Simulation summary

We ran PBEsol + Landauer transport on the C-decorated Σ7(321)/[-111] STGB in fcc-Cu (interstitial, 4.18 solute atoms per nm²) (remark: the same calculation in r2SCAN missed its lab check on pure metals' clean boundaries; may not be converged) and found that its added area-specific resistance vs. the undoped boundary is 0.377 fΩ m², its specific resistance is 0.532 fΩ m², its average electron reflection coefficient is 37.9 % and its Landauer conductance per unit area is 0.7111 ×10¹⁵ S/m².

When one Ga atom on free-standing monolayer 1H-MoS2 with two neighbouring S vacancies in the upper face (where it lands from above) is calculated with r²SCAN+rVV10, the Ga Bader charge is 0.44 e, the Hirshfeld spin population of Ga, N↑ − N↓ is 0.03 μ_B, the total spin moment M_tot is 1 μ_B and the r_min(Ga–Mo) is 3.12 Å.

When the reaction HfH3* + F* → Hf vacancy + HfH3F(g) at a top Hf atom (originally bonded to 5 F and 1 O) on amorphous-phase HfO2, θ(F) = 6.7 nm⁻² (1.19 nm² cell) is calculated with r²SCAN+rVV10 (remark: not checked against measurements; one patch of a glass that a learned potential made; the surface is metastable, as it has a lower form), the etch product desorption energy is 4.90 eV.

We ran PBEsol on rutile TiO2 with 1 Ti replaced by Y and 1 interstitial hydrogen in a supercell of 16 formula units (lowest arrangement found, stress-free, space group P1, the ideal rutile cell's axes a ≤ b, single domain at 0 K and fixed strain) (remark: the same calculation in r2SCAN+rVV10 missed its lab check; the rutile cell can't hold a distortion that may lower it; seems to include a switch that may be irreversible; the cell is polar, so this may be a frozen ferroelectric's response; undoped rutile TiO2 comes out much too soft) and found that its ΔD/(ε0 ΔE) along c between E = ±1 MV/cm is 340, its ΔPc at 1 MV/cm (E ∥ c, stiffer sense) is 17.81 μC cm⁻², its U_stored (1 MV/cm, E ∥ c, stiffer polarity) is 7.50 J/cm³, its P_ind (1 MV/cm, c axis, softer polarity) is 42.23 μC cm⁻² and its energy stored per unit volume at 1 MV/cm with the field along c in the more easily polarised sense is 15.19 J/cm³.

When the second transition state in the aqueous cleavage of the Si-O bond of Si(CH2CH2CF3)(OH)2-OSiH3 (a cluster model of a low-k film or a silane's monolayer) by F⁻ (3 further explicit waters, etchant at 1 mol/L, associative path; at this point: Si-O breaks) is calculated with B3LYP-D4/C-PCM, the d(Si–O) for the bond to the leaving group is 2.313 Å and the imaginary frequency magnitude is 166 cm^-1.

When an isolated pair of neutral B and Mg atoms (lowest electronic state found, relative to the separate atoms) is calculated with scalar-relativistic CCSD(T) (remark: not checked against measurements), the V(r = 0.07 Å) is 7905.5 eV, the V(r = 0.1 Å) is 4724.5 eV, the V(r = 0.125 Å) is 3322.2 eV, the V(r = 0.15 Å) is 2445.3 eV, the V(r = 0.2 Å) is 1467.9 eV and the V(r = 0.25 Å) is 981.0 eV.

We ran rev-vdW-DF2//r²SCAN+rVV10 on Ge(100)-(2×1) with one H on each dimer atom and adsorbed BCl3 (coverage 0.78 per nm², intact) (remark: not checked against measurements) and found that its ΔE_ads (negative means binding) is -0.29 eV.

When the aqueous cleavage of the B-N bond of B(OH)2-NHB(NH2)2 (a cluster model of boron nitride) by water (helped by H3PO4) (3 further explicit waters, etchant at 1 mol/L, associative path) is calculated with ωB97M-V/C-PCM//B3LYP-D4 (remark: this method missed its lab check), the Gibbs free energy barrier at 25 °C (largest rise from the reactants or any preceding minimum) is 46.6 kJ mol⁻¹ and the lg(k/s⁻¹) per bond from Eyring theory at 25 °C and c(etchant) = 1 mol/L is 4.6.

We ran PBE0-D3(BJ)/SMD//B3LYP-D4 with no outer waters on the aqueous conversion of [Zn(C2H7O7P2)(H2O)4]⁺ (octahedral, singlet, ligand bound by 2 phosphoryl O, protonated at alcohol O and phosphoryl O ×3) to [Zn(C2H7O7P2)(H2O)5]⁺ (octahedral, singlet, ligand bound by 1 phosphoryl O, protonated at alcohol O and phosphoryl O ×3) (balanced by liquid water; ligand, in any protonation state: 1-hydroxyethane-1,1-diphosphonate) (remark: not checked against measurements) and found that its standard ΔG at 25 °C is 1.2 kJ mol⁻¹.

We ran r²SCAN+rVV10//rev-vdW-DF2 on the dissociation of adsorbed AlCl2 into adsorbed AlCl and Cl on the Al/Co-terminated CoAl(110) surface (remark: this method puts whole depositions too far uphill; the slab's lower magnetic state isn't used) and found that its ΔE_rxn (species adsorbed separately) is -0.38 eV.

When Lu-doped wurtzite Al0.83Sc0.17N with Lu on 16.7% of cation sites (stress-free, one quasi-random Al32Sc8Lu8N48 cell) is calculated with r²SCAN+rVV10, the Bader charge of Al (average) is 2.49 e, the Bader charge of Lu (average) is 1.92 e, the Bader charge of Sc (average) is 1.89 e and the Bader charge of N (average) is -2.29 e.

When the gas-phase reaction P(CH3)3 → P(CH3)2 + CH3 is calculated with a collision-limit estimate on ωB97M(2)//PBE0-D3(BJ) with Lindemann falloff (remark: not checked against measurements), the decadic logarithm of the maximum rate coefficient in s⁻¹ at 300 °C in 100 Pa of N2 is -9.7.

We ran PBEsol on rescaled r²SCAN geometries on a free-standing 1.77 nm thick (10-10) film of WC (tungsten monocarbide) (#187) (14 atomic layers, unlike faces with the top one C-terminated, 300 K, current along [0001]) (remark: not checked against measurements; functionals differ widely on its moments) and found that its ballistic-limit G/W (chemical potential shift Δμ = -0.2 eV) is 11.9 G₀/nm, its ballistic-limit G/W (chemical potential shift Δμ = -0.1 eV) is 12.6 G₀/nm, its ballistic-limit G/W (chemical potential shift Δμ = +0.1 eV) is 12.0 G₀/nm and its ballistic-limit G/W (chemical potential shift Δμ = +0.2 eV) is 11.4 G₀/nm.

We ran LC-ωPBE-D3(BJ)/SMD//B3LYP-D4 on the aqueous reaction Si(NH2)F2-N(SiH3)2 + F⁻ (Si–N cleavage, SiN_x cluster model) (3 further explicit waters, etchant at 1 mol/L, associative path) (remark: this method missed its lab check) and found that its ΔG‡ of TS4 measured from the separated reactants at 25 °C (Si–N scission and H transfer) is 34.3 kJ mol⁻¹ and its Gibbs energy ΔG of the post-reactive complex relative to the reactants at infinite separation (25 °C) is -21.3 kJ mol⁻¹.

When an inhibitor layer of acetic acid (bound by AcOH → C2H3O2* + ½ H2) on bare tungsten(110) (1.48 nm² cell) is calculated with optB88-vdW//r²SCAN+rVV10 (remark: r2SCAN+rVV10 missed its lab check on layers' densities and losses), the saturated surface coverage, with filling stopped when sites run out or the energy gain per further molecule is more than 1.6 eV below that of the first is 7.4 molecules per nm².

When the gas-phase reaction TiCp(NEt2)3 → TiCp(NEt2)2 + NEt2 is calculated with PBE0-D3(BJ), the Ti-N bond length to the leaving ligand in the reactant is 1.935 Å, the total Wiberg-Mayer bond order to the dissociating ligand is 0.94, the relaxed stretching force constant of the bond being broken is 265 N/m, the net charge on the dissociating ligand in the undissociated reactant from Bader analysis is -0.53 e and the electronic bond dissociation energy without fragment relaxation is 334 kJ mol⁻¹.

We ran rev-vdW-DF2 on atomic N adsorbed on Mo/Si-terminated tetragonal MoSi2(110) and found that its net adsorbate charge (Bader partitioning of the electron density) is -1.98 e, its work-function difference between the surface with and without the adsorbate, one adsorbate per 1.25 nm² is 0.12 eV and its highest harmonic vibrational frequency of the adsorbate is 748 cm^-1.

We ran rev-vdW-DF2//r²SCAN+rVV10 on the reaction C2H3O2* + H2O → AcOH + OH* at a full inhibitor layer of acetic acid (bound by AcOH + OH* → C2H3O2* + H2O; 5.4 per nm²) on amorphous Al2O3 with 7.2 OH/nm² (1.11 nm² cell) (remark: r2SCAN+rVV10 missed its lab check on layers' densities and losses; a higher saddle may lie on the way; one patch of a glass that a learned potential made; the slab has a lower form; the top comes before the co-reactant splits) and found that its ΔE‡ (from the adsorbed state) is 1.33 eV and its ΔE‡ relative to the separated reactants is 0.43 eV.

When an In-on-Si substitution (In_Si) in 3C-carborundum (#216) (with the pure elements as reservoirs) is calculated with rev-vdW-DF2 with HSE06 band edges (remark: not checked against measurements), the formation energy with the Fermi level at midgap is 4.36 eV and the q minimizing the formation energy E_f(q) at EF = Eg/2 above the VBM is -1 e.

When a C atom (bonded to 3 H and N) of intact adsorbed HNEtMe on bare Si(100), with buckled dimers (p(2×2)) (coverage 0.85 per nm²) is calculated with HSE06 ΔSCF on r²SCAN+rVV10 geometries, the C 1s binding energy (referenced to the vacuum level of the adsorbate-free surface, calibrated to one measured line) is 291.42 eV.

When the gas-phase dissociation SeCl(NEtMe) → Se(NEtMe) + Cl is calculated with r²SCAN-D4//ωB97X-D3(BJ) (remark: not checked against measurements), the bond dissociation energy (BDE) at 0 K is 2.58 eV.

When N on O's site with added H near the interface of amorphous SiO2 on amorphous InGaZnO4 (model 2) (1.8 Å into the amorphous SiO2 from interface 1) is calculated with r2SCAN (remark: one site in one model; shallow levels aren't counted), the stable defect charge from VBM to CBM of amorphous InGaZnO4 is 0.00 e.

We ran rev-vdW-DF2 on the reaction Ru(dmpd)2* + H* → Ru(dmpd)* + Hdmpd* on Ru(0001) (Hdmpd: 2,4-dimethyl-1,3-pentadiene, dmpd: 2,4-dimethylpentadienyl) (remark: the saddle is only one stage's, and another may be higher; DFT didn't follow the whole path) and found that its breaking Ru-C bond distance at the TS is 2.15 Å, its C···H distance in the TS geometry (bond making) is 1.64 Å, its imaginary frequency of the transition state (magnitude, rigid slab) is 767 cm^-1, its total net Bader charge of the adsorbed species in the TS geometry is -0.30 e and its zero-point vibrational energy correction to the forward reaction barrier is -0.12 eV.

When an isolated slab with 2 metal-atom layers built from bulk ferroelectric Pca21 Hf0.5Zr0.5O2 in the (100) orientation (polar axis c, Hf and Zr in alternate planes, with 2 × (O replaced by 2 F) on each face per 26 Å² cell) is calculated with r²SCAN+rVV10 (remark: the same calculation in HSE06 missed its lab check; the k-mesh can miss a band edge), the E_vac − E_VBM(bulk) at the positive polar surface is 9.68 eV and the IE from the bulk valence band edge (P⁻ face) is 9.61 eV.